DFT results

We ran detailed balance with unit sticking on r2SCAN+rVV10//rev-vdW-DF2 on HfCl4 adsorbed on Si-terminated HfSi(210) (axes b < c < a) (remark: the same calculation in rev-vdW-DF2 missed its lab check on binding energies) and found that its log₁₀ of the desorption rate coefficient in s⁻¹ at 200 °C is -12.2, its log₁₀ of the desorption rate coefficient in s⁻¹ at 300 °C is -7.1 and its log₁₀ of the desorption rate coefficient in s⁻¹ at 400 °C is -3.5.

We ran r2SCAN meta-GGA on Fe at an interstitial site in α-quartz SiO2 (N↑ − N↓ equivalent to 3 μB at q = -1 and 2 μB at q = -2, higher-lying local minimum at q = -1) (remark: such energies were too low in their lab check) and found that its optical ionization energy (vertical) for electron detrapping from charge -2 is 2.41 eV and its vertical emission energy for radiative capture of a hole by the defect in charge state -2 is 4.20 eV.

We ran HSE06 hybrid DFT on a S substitutional on O in InGaZnO4 (space group P2/m) (Ga and Zn ordered in rows, charge +3, spin 1/2, on the O site with 3 In and 1 Zn at a mean 2.12 Å, about C1 symmetry, nucleus: O with 1 S at 1.63 Å, 1 Ga at 1.98 Å and 1 Zn at 2.19 Å, 1.63 Å from the atom with the most spin) (remark: this charge is never the stable one) and found that its p-orbital spin population in the atom's PAW sphere is 0.057 electrons.

When the band of the Si-H stretch of SiH bonded to three Si (one mode per cell) at the reacting site after the step AsH3(g) → AsH2* + H* (at the two atoms of one dimer (bare Si and bare Si)) on bare silicon (001) surface with a 2×1 reconstruction (2.4 nm² surface cell) is calculated with r2SCAN+rVV10 (remark: the product may have lower forms), the harmonic vibrational wavenumber ν̃ is 2164 cm-1, the 0→1 transition wavenumber (Morse oscillator estimate) is 2083 cm-1 and the harmonic wavenumber after deuteration (H → D) is 1557 cm-1.

When the gas-phase reaction Pt(MeCp)(CH3)3 → Pt(CH3)2 + cyclo[C(CH3)CH(CH3)CHCHCH] is calculated with optB88-vdW//PBE0-D3(BJ) (remark: not checked against measurements), the ΔH_rxn at 298 K is 121.2 kJ mol⁻¹.

We ran r2SCAN on r2SCAN+rVV10 geometries on a Co atom (in C4CoO4; bonded to 4 C, and to Si of the surface; Co-C 1.76 to 1.83 Å, Co-surface Si 2.46 Å) of reacted Co2(CO)8 (split into 2 × C4CoO4 (on Co and Si)) on bare CoSi2(111), ending in a Si-Co-Si trilayer (coverage 0.91 per nm²) (remark: other products may be lower) and found that its ground-state Bader charge of Co is 0.46 e, its final-state partial charge on Co from Bader analysis, including the charge of the core hole is 0.34 e and its Bader electrons gained by the adsorbate upon core-hole creation (overestimates the charge transfer) is 0.88.

When Ru at an interstitial site in monoclinic HfO2 (space group P2_1/c) (charge -1, spin 1/2, about C1 symmetry, nucleus: Ru with 4 O at 2.04 to 2.28 Å and 5 Hf at 2.59 to 2.76 Å, part of the defect and with the most spin) is calculated with HSE06 hybrid DFT (remark: transition-metal guests' couplings missed their lab check; this charge is never the stable one; the orbital term is left out, and may be large), the smallest-magnitude principal value of the ¹⁰¹Ru hyperfine tensor is -86.0 MHz, the ¹⁰¹Ru HFC principal value A_i (middle in magnitude) is -108 MHz, the principal component of the ruthenium-101 hyperfine interaction with the greatest magnitude is -168 MHz and the core-polarization part of the isotropic ¹⁰¹Ru hyperfine coupling is 17.9 MHz.

When the symmetric tilt boundary on the (1 1 -2 12) plane of hcp ruthenium, rotation axis [1-100] is calculated with PBEsol + Landauer transport (remark: the same calculation in r2SCAN missed its lab check), the specific resistance (resistance × area) is 0.674 fΩ m², the average probability of electron reflection is 53.7 % and the specific Landauer conductance (per unit area) is 0.7967 ×10¹⁵ S/m².